DFT results

## ordered Sn0.1Ge0.3Si0.6 (I-4m2), In substitutional on Si (In_Si) (next to 2 Ge and 2 Si), 1 in 30
DFT (LDA) results
calculated energy gap between occupied and unoccupied states: 0.000 eV

## Cd2SeTe (Pmn21), (100) surface, 4.5 Å film
DFT-r2SCAN results
mean nearest-neighbour (NN) spacing: 2.636 angstrom
slab thickness d between the centres of the outermost atoms: 2.980 angstrom
smallest interatomic separation: 2.583 angstrom

## Ti6Ni7 (R-3m), (10-11) facet, 8.1 Å film
DFT-PBEsol results
density of states N(E) averaged over approximately EF ± 0.2 eV: 1.296 states/eV per atom
spin polarization ratio near the Fermi energy: 5.92 %
highest spin magnetic moment among all atomic sites: 0.582 Bohr magnetons

## Rh6Al2B (Fm-3m), (111) facet, 18.0 Å film
r2SCAN+SOC results
work function Φ: 4.88 eV

## Cr3Si-type Mo3Si, In substitutional on Si (In_Si), 1 in 8
DFT-PBEsol results
density of states N(E) averaged over approximately EF ± 0.4 eV: 0.491 states/eV per atom

## BeZn4Se3Te2 (Imm2), (100) surface, 4.0 Å film
DFT (LDA) results
calculated bandgap: 1.94 eV

## Hf2AlN MAX phase (P63/mmc), neutral N interstitial, 32-atom cell, from the pure elements
DFT-r2SCAN results
remark: doubtful
defect formation enthalpy ΔHf: -0.66 eV

## CsLaPbF6 (P3)
GAM results
calculated width of the largest electronic gap close to EF: 3.829 eV
calculated energy gap between occupied and unoccupied states: 3.829 eV

## ZrSe5 (Cmcm), sheet, 2 layers
vdW-DF2 results
work function Φ: 5.61 eV

## Ti3Ta3V2C4 (P3m1), Mo substitutional on Ta (Mo_Ta) (site 2 of 3), 1 in 12
optPBE-vdW results
remark: doubtful: it includes the strain energy of another functional's geometry
substitutional energy: 1.19 eV

## VRh3 (P6_3/mmc), (0001) facet, 10.7 Å film
DFT (LDA) results
remark: doubtful: it includes the strain energy of another functional's geometry
γ_surf: 2.94 J/m2

## Ti4GaC2Se (P-6m2), (11-20) facet, 6.3 Å film
DFT-r2SCAN results
calculated bandgap: 0.00 eV

## Ge8S3SeTe4 (P1), B substituting for Ge (site 2 of 8), 1 in 16
DFT-PBEsol results
unit cell dimension a: 3.956 angstrom
lattice parameter b: 8.995 angstrom
lattice parameter c: 11.04 angstrom
⟨dNN⟩ (dopant site, 6-fold coordination): 2.898 angstrom
volumetric strain based on volume per atom: -1.254 %

## MgLa3Al2 (P-3m1), neutral Al vacancy defect (Vac_Al) (site 3 of 3), 48-atom cell
DFT (LDA) results
density of states N(E) averaged over approximately EF ± 0.4 eV: 0.817 states/eV per atom

## Zr3CP (Cmcm)
r2SCAN+SOC results
remark: doubtful: it includes the strain energy of another functional's geometry
ΔHf: -1.21 eV/atom

## gamma-Ge3N4 (Fd-3m), Cl substituting for N, 6.25% Cl
TASK results
remark: doubtful
calculated width of the largest electronic gap close to EF: 0.420 eV

## TaAu2Cu (P4mm)
EAM (force field) results
C11: 231.0 GPa
C12: 82.43 GPa
C13: 143.8 GPa
C33: 182.1 GPa
C44: 51.39 GPa

## FeCo3Ni2 (C2/m), (100) facet, 10.4 Å film
DFT-r2SCAN results
work function Φ: 4.48 eV

## HfZrCoSi2 (I-4m2), (100) facet, 5.7 Å film
DFT-r2SCAN results
remark: doubtful
work function Φ: 3.94 eV

## YIrZn (P31m)
optPBE-vdW results
density of states N(E) averaged over approximately EF ± 0.4 eV: 0.468 states/eV per atom

## Fr2Te3 (Cmc21)
r2SCAN+D4 results
me*: 0.40 m0

## Ca2CdSbBi (Cmc21), neutral Sb-on-Cd antisite, 30-atom cell, from the pure elements
DFT-HSE06 results
remark: doubtful: it includes the strain energy of another functional's geometry
defect formation enthalpy ΔHf: 1.85 eV

## MoIr3 (P6_3/mmc), La substitutional on Mo (La_Mo), 1 in 6
DFT-PBEsol results
substitutional energy: 1.83 eV

## CdO (I4/mcm), Cl substitutional on O (Cl_O), 1 in 16
DFT-PBEsol results
density of states N(E) averaged over approximately EF ± 0.4 eV: 0.055 states/eV per atom

## YSc6GaN8 (Pmm2), neutral Sc vacancy (site 2 of 6), 32-atom cell, from the pure elements
DFT-r2SCAN results
defect formation enthalpy ΔHf: 9.99 eV

## K3AlO3 (C2/m), neutral O vacancy (3-fold site), 28-atom cell, from the pure elements
r2SCAN+rVV10 results
defect formation enthalpy ΔHf: 6.47 eV

## Te3As4 (C2/m), neutral As self-interstitial (As_i), 42-atom cell
r2SCAN+D3(BJ) results
density of states N(E) averaged over approximately EF ± 0.4 eV: 0.305 states/eV per atom

## NbRuGe (P-6m2)
DFT-HSE06 results
calculated bandgap: 0.00 eV

## Ta2Ru5As (Pbam)
DFT-PBEsol results
frequency of the lowest Γ-point optical mode (negative values denote imaginary frequencies): 50.69 cm-1

## Cu3In2 (P-3m1), (0001) facet, 5.4 Å film
DFT (LDA) results
remark: doubtful: it includes the strain energy of another functional's geometry
γ_surf: 1.02 J/m2

## Ni3InBi (P-6m2), (11-20) facet, 4.3 Å film
DFT-PBEsol results
density of states N(E) averaged over approximately EF ± 0.2 eV: 0.902 states/eV per atom

## MgScRhZn (F-43m), (110) surface, 9.0 Å film
DFT-HSE06 results
calculated bandgap: 0.00 eV